compound; space group; case; functional; remark; result
clean W(110) vs. a-Si₃N₄ bearing 4.3 NH₂/nm² and 4.3 NH/nm²; -; initial uptake of HfI4 with no inhibitor, precursor partial pressure 10 Pa; transition-state theory on rev-vdW-DF2//r2SCAN+rVV10 (no better than guessing on published processes); "this method missed its lab check on sticking probabilities; first steps on ideal surfaces, not a film's selectivity; one patch of a glass that a learned potential made; the slab has a lower form; this approach missed its lab check on selectivity; uptake on Si3N4 may be too high; uptake on W(110) may be too high"; "log10(R_W(110)/R_Si₃N₄) for uptake at 150 °C 0.0; log10(R_W(110)/R_Si₃N₄) for uptake at 250 °C 0.0; log10(R_W(110)/R_Si₃N₄) for uptake at 350 °C 0.0"
neutral Si atom interacting with a neutral Zr atom in vacuum; -; lowest-lying state found, rV(r)/(Z_1Z_2) in atomic units; scalar-relativistic r2SCAN; not checked against measurements; "V(r)/[Z₁Z₂e²/(4πε₀r)] at a separation of 0.2 Å 0.257; V(r)/[Z₁Z₂e²/(4πε₀r)] at a separation of 0.25 Å 0.197; V(r)/[Z₁Z₂e²/(4πε₀r)] at a separation of 0.3 Å 0.154; V(r)/[Z₁Z₂e²/(4πε₀r)] at a separation of 0.35 Å 0.124; V(r)/[Z₁Z₂e²/(4πε₀r)] at a separation of 0.4 Å 0.102; V(r)/[Z₁Z₂e²/(4πε₀r)] at a separation of 0.45 Å 0.0845"
the gas-phase dissociation RuOBr3⁻ → RuBr3 + O⁻; -; -; ωB97M-V//ωB97X-D3(BJ); "not checked against measurements; unsure, as CCSD(T) disagrees"; dissociation energy at 0 K 6.58 eV
a Si vacancy near the interface of SiO2 on Si(001) (model 3); -; 2.0 Å into the Si from interface 2, at a site bonded to 4 Si; hybrid DFT (HSE06); "one site in one model; one charge is only metastable; the defect moves or rebonds away from this site; includes a wider rearrangement of the stack; not converged with the cell's size; this method missed its lab check; includes rebonding"; "ε_vert(+1→0) − E_V(Si) 0.41 eV; relaxation energy after the vertical transition from charge +1 to 0 1.86 eV; ε_vert(0→+1) − E_V(Si) -0.12 eV; mass-weighted displacement ΔQ between charge states +1 and 0 22.3 amu^½ Å"
4H-SiC(0001), with one H on each top Si atom, after replacing 12.2 H per nm² by F; -; A = 0.98 nm² per surface cell; r2SCAN+rVV10; "a rebuilt layer, which a real surface needn't reach; on the hexagonally stacked one of this polytype's two terraces; this method missed its lab check on level shifts"; surface-modification-induced change in vacuum level relative to the electrostatic potential at the slab center 2.23 eV
aqueous cleavage of the Si-N bond of SiF3-NHSiH3 (a cluster model of silicon nitride) by NH2OH (by its O); -; 1 M etchant, 3 more waters treated explicitly, associative channel; r2SCAN-D4/SMD//B3LYP-D4; "this method missed its lab check; in ωB97M-V/SMD it lies below a neighboring minimum, so is no barrier from that side"; Gibbs energy of the hydrogen-transfer transition state TS5 referenced to infinitely separated reactants at 25 °C -29.6 kJ/mol
rhombohedral IGZO; R3m; H_O defect, ordered crystal model, O site in a 1 Ga/3 Zn coordination shell, defect charge q = +1, N_def = 1×10^20 cm^-3, phonon-electron scattering omitted; HSE06 (partly with r2SCAN force constants) + T-matrix and Boltzmann transport; "the same calculation in r2SCAN missed its lab check on dopants that give free carriers; the defect's scattering is probably a little low; the real, disordered material conducts heat much less well"; "κ_L (⊥ c, 300 K) 22.7 W/(m K); c-axis lattice thermal conductivity κ_L at room temperature 17.0 W/(m K)"
Al8Mo3; C2/m; randomly placed Mo vacancies, 6.1 per 100 lattice sites, or 22% of the Mo sites; DFT-PBEsol; -; density of states at the Fermi level 0.25 states/(eV atom)
defect complex V_O + 2 H near the heterointerface of an amorphous Al₂O₃ film on amorphous SiO₂; -; 2.1 Å into the a-Al₂O₃ from interface 1; hybrid DFT (HSE06); "one site in one model; not checked against measurements"; "total binding energy with respect to 2 isolated H atoms (positive = stable), with the charge state held at +1 4.04 eV; total binding energy with respect to 2 isolated H atoms (positive = stable), with the charge state held at 0 5.67 eV; energy released on binding 2 free H atoms, for E_F = E_CBM of amorphous Al₂O₃ 5.67 eV"
neutral S atom interacting with a neutral W atom in vacuum; -; most stable electronic state found, E = 0 for the dissociated atoms; scalar-relativistic ωB97M-V; "not checked against measurements; lacks spin-orbit coupling, which matters here"; "potential energy of interaction with the atoms 1.5 Å apart 8.191 eV; potential energy of interaction with the atoms 1.6 Å apart 2.562 eV; potential energy of interaction with the atoms 1.8 Å apart -3.113 eV; potential energy of interaction with the atoms 2 Å apart -4.681 eV"
amorphous Al₂O₃ surface with 7.2 F atoms per nm²; -; reaction MoF6 → MoF5* + F*, 1.11 nm² slab cell, gas phase at 10 Pa; transition-state theory on HSE06-D3(BJ)//r2SCAN+rVV10; "r2SCAN+rVV10 missed its lab check on sticking probabilities; a lower, reacted state exists; includes a rearrangement of the surface; one patch of a glass that a learned potential made; the product can fall back, so it assumes a further step that takes 1 s; the slab has a lower form"; "log10 of net reaction events per site per second at 150 °C, disregarding competing reactions 1.9; log10 of net reaction events per site per second at 250 °C, disregarding competing reactions 1.8; log10 of net reaction events per site per second at 350 °C, disregarding competing reactions 1.7; log10 of net reaction events per site per second at 450 °C, disregarding competing reactions 1.1"
gas-phase dissociative electron attachment e⁻ + AcOMe → CH3C(O)OCH2⁻ + H; -; parent molecule: methyl acetate; PBE0-D3(BJ)//ωB97X-D3(BJ); not checked against measurements; thermochemical onset at 0 K 3.63 eV
the Σ9 (110) twist grain boundary in bcc W; -; -; RPBE; the same calculation in r2SCAN missed its lab check; grain-boundary energy, γ_GB 1.415 J m-2
gaseous Ta(NEt2)3; -; name: tris(diethylamido)tantalum; ωB97M-V//ωB97X-D3(BJ); "more diffuse functions might bind the anion more; the ion is at best metastable"; "Ta 5d contribution to the orbital occupied by the extra electron at the optimized anion geometry 86 %; Ta 6s contribution to the orbital occupied by the extra electron at the optimized anion geometry 6 %; root-mean-square radius of the excess electron's orbital at the optimized anion geometry 1.6 Å"
bare Ir(111); -; "O atom (bonded to O, and to Ir of the surface; one of 2 alike) of intact adsorbed O3, coverage 0.98 per nm²"; PBEsol ΔSCF on r2SCAN+rVV10 geometries; "not checked against measurements; at best metastable, as a reacted form is lower"; O 1s core-electron binding energy shift (ΔCEBE) from O-bound O in O₃ vapor, vacuum-referenced by adding the adsorbate-free surface's work function -5.37 eV
amorphous ternary oxide containing indium and zinc in a mole ratio of 1 to 1; -; Zn atom (bonded to 4 O at 1.95 to 2.04 Å), quenched structure 3, no defects; HSE06 on r2SCAN geometries; "such values missed their lab check; a learned potential made the glass"; ⁶⁷Zn quadrupolar coupling constant C_Q 17.4 MHz
zero-bias MIM junction of FE Hf₀.₅Zr₀.₅O₂(001) (Pca2_1) with Mo(110) on both sides; -; 8 cation planes thick, ordered alloy, bcc Mo strained to fit the film, abrupt single-domain model, polarization counted from cubic fluorite, with Ti in place of all the outermost cations at its top interface, polarized away from the top interface; TASK on r2SCAN+rVV10 geometries; not checked against measurements; normal component of the electric field within the film (negative if directed against the polarisation) 1.3 MV/cm
V_O–S complex near the a-SiO₂/a-InGaZnO₄ interface, model 2; -; 1.7 Å into the a-SiO₂ from interface 1; HISS; "one site in one model; includes a wider rearrangement of the stack; not checked against measurements"; "passivation reaction energy (negative if exothermic) exchanging atoms with orthorhombic S8 (Fermi level at mid-gap of amorphous InGaZnO4) -0.81 eV; ΔE_rxn for passivation from H₂S releasing H₂ (exothermic negative), at mid-gap E_F of amorphous InGaZnO₄ -0.32 eV"
transition state of the gas-phase reaction Hf(CH3O)3Cp + SiF(OH)(OSiH3)2 → Hf(OSiF(OSiH3)2)(CH3O)2Cp + CH3OH; -; "singlet path; second reactant: a molecular model of a silanol beside a fluoride; surface modeled: silica"; ωB97X-D3(BJ); -; "bond-forming H···O distance 1.28 Å; forming-bond H-O Mayer BO 0.38"
the aqueous cleavage of the Si-Ge bond of SiH(GeH3)(OH)-GeH3 (a cluster model of SiGe) by F⁻; -; 3 further explicit waters, etchant at 1 mol/L, associative path; ωB97M-V/SMD//B3LYP-D4; this method missed its lab check; electronic energy of the product complex relative to the isolated reactants -109.5 kJ/mol
gaseous 2,2,6,6-tetramethyl-3,5-heptanedione (enol) (Hthd); -; "C atom (bonded to O and 2 C; C-O 1.25 Å, C-C 1.43 to 1.53 Å), isolated molecule"; HSE06 ΔSCF on r2SCAN+rVV10 geometries; -; "C 1s CEBE (vs. vacuum, calibrated to one measured line) 292.54 eV; XPS chemical shift of C 1s vs. C bonded to 4 H in CH₄(g) 1.70 eV"
elemental silicon; -; Tiᵢ defect, ground-state structure at each charge state q; hybrid DFT (HSE06); -; "shift of the defect formation energy on -1.5% hydrostatic volume change, q = +1, Fermi level pinned at the valence band maximum 83 meV; shift of the defect formation energy on +1.5% hydrostatic volume change, q = +1, Fermi level pinned at the valence band maximum -79 meV; change in defect formation energy at -2% biaxial strain in the (001) plane, most favorable orientation, charge state +1, Fermi level at the VBM 239 meV; change in defect formation energy at +2% biaxial strain in the (001) plane, most favorable orientation, charge state +1, Fermi level at the VBM 40 meV; ΔE_form (-1% strain, uniaxial stress ∥ [110], q = +1, E_F at VBM, most stable orientation) 105 meV; ΔE_form (+1% strain, uniaxial stress ∥ [110], q = +1, E_F at VBM, most stable orientation) 7 meV"
pristine (1̄11) facet of m-ZrO₂; -; "surface Zr atom (bonded to 6 O, and to N of the adsorbate; 1.3 Å below the adsorbate-free surface's top heavy atom) beside intact adsorbed pyridine, adsorption density 0.75 nm⁻²"; PBEsol ΔSCF on r2SCAN+rVV10 geometries; "its lab check passed, but had no case like this; its calibration, in a metal, may not carry over; less sure for a transition metal in a compound"; Zr 3d5/2 XPS peak position on a binding-energy scale zeroed at the adsorbate-free surface's vacuum level and calibrated with one measured line 186.40 eV
reaction COH* → OH* + C* on NiSi(111); -; -; non-spin-polarized r2SCAN+rVV10//rev-vdW-DF2 in VASP; "the same calculation in rev-vdW-DF2 missed its lab check; these minima needn't be the lowest"; "ΔE‡_fwd relative to the local minimum adjoining the TS on the reactant side 0.168 eV; transition-state energy relative to the local minimum just after it on the reaction path 1.315 eV"